First-principles data

5-layer stack of MoS2 in AbA BaB CbC BaB AbA stacking, stacking sequence read from the bottom up, capital letters denote anions; r2SCAN+rVV10 (remark: not checked against measurements); mean electrostatic potential at the atomic positions in layer 5 referenced to that in layer 4 (bottom layer counted first): -8.6 mV; Δne transferred upwards from layer 4 to layer 5: 0.05 ×10¹² cm⁻²
5-layer stack of BN in Ab Bc Cb Bc Ca stacking, stacking sequence read from the bottom up, capital letters denote anions; r2SCAN+rVV10 (remark: not checked against measurements); mean electrostatic potential at the atomic positions in layer 5 referenced to that in layer 4 (bottom layer counted first): 90.9 mV; Δne transferred upwards from layer 4 to layer 5: -2.96 ×10¹² cm⁻²
5L WS2 (AbA BcB AbA BaB AcA), stacking sequence read from the bottom up, capital letters denote anions; r2SCAN+rVV10 (remark: not checked against measurements); mean electrostatic potential at the atomic positions in layer 5 referenced to that in layer 4 (bottom layer counted first): -60.5 mV; Δne transferred upwards from layer 4 to layer 5: 1.71 ×10¹² cm⁻²
5-layer stack of WSe2 in AbA BcB CaC BcB CbC stacking, stacking sequence read from the bottom up, capital letters denote anions; r2SCAN+rVV10 (remark: not checked against measurements); mean electrostatic potential at the atomic positions in layer 5 referenced to that in layer 4 (bottom layer counted first): -6.8 mV; Δne transferred upwards from layer 4 to layer 5: 0.11 ×10¹² cm⁻²